Calculated properties

crystal	space group	functional	result
Pd3TiLa2Ge4	P-4m2, No. 115	r²SCAN	bulk modulus 112 GPa
MgSr3Ge2O8	C2/c, No. 15	r²SCAN	bulk modulus 97 GPa
PbCaI4	C2/m, No. 12	r2SCAN shifted to the HSE06 gap + spin-orbit coupling	refractive index at long wavelengths 2.26; electronic permittivity 5.12; refractive index at 589 nm 2.45; birefringence at long wavelengths 0.068; birefringence at 589 nm 0.117; Abbe number 7.2
SbAs2Se6	C2/c, No. 15	r2SCAN+rVV10	plasma frequency 2.33 eV; rms Fermi velocity 4.29 ×10⁵ m/s; resistivity times mean free path 41.3 ×10⁻¹⁶ Ω m²; lowest plasma frequency 1.37 eV; highest plasma frequency 3.31 eV; resistivity times mean free path along best axis 22.5 ×10⁻¹⁶ Ω m²
FeSb2Se4	C2/m, No. 12	r2SCAN+rVV10 shifted to the HSE06 gap	calculated onset above band gap 0.20 eV; onset of direct absorption at 10 per μm 2.19 eV; direct absorption at 589 nm 6.9 per μm; efficiency of an ideal solar cell 0.5 μm thick by direct absorption 25.5 %
MoCoP	P-62m	r²SCAN	quadrupole coupling size (Co) 10.3 MHz; highest NQR line (Co) 2.19 MHz
Cd6GeO8	Fm-3m, No. 225	r²SCAN	electron density of states mass 0.20 m_e; effective density of conduction states at 300 K 2.2e+18 per cm³; distance to the next conduction band 4.30 eV; hole mass 1.0 m_e; hole density of states mass 3.1 m_e; effective density of valence states at 300 K 1.4e+20 per cm³
HgLi2Rb3F8	P-3m1, No. 164	HSE06	calculated gap of one spin 6.02 eV
Cu4YCa	Immm, No. 71	r²SCAN	plasma frequency 4.93 eV; rms Fermi velocity 5.41 ×10⁵ m/s; resistivity times mean free path 12.5 ×10⁻¹⁶ Ω m²; lowest plasma frequency 4.23 eV; highest plasma frequency 5.60 eV; resistivity times mean free path along best axis 10.2 ×10⁻¹⁶ Ω m²
ScAu4Zn3	P4/mmm	r²SCAN	shear modulus 26.8 GPa; Young's modulus 75.0 GPa; Poisson ratio 0.40; density 12.9 g/cm³; hydrostatic bulk modulus 124 GPa; universal anisotropy index 3.9
RhNaF5	C2/c, No. 15	r²SCAN	energy above hull 1 meV/atom; cohesive energy 3.68 eV/atom; density 3.64 g/cm³
C22H26Br2CuN2O4	P-1	r2SCAN+rVV10	effective density of valence states at 300 K 4.8e+20 per cm³; distance to the next valence band of its spin 0.00 eV; distance to the valence top of the other spin 0.07 eV